Simulation summary

Calculations on Ti4O7 (space group C2/m) with r2SCAN+U yield a formation energy relative to the convex hull of 43 meV per atom and a mass density of 3.61 g/cc. Experiment gives Ti4O7 (room-temperature triclinic, P-1) a density of 4.32 g/cm³ (298 K, X-ray density).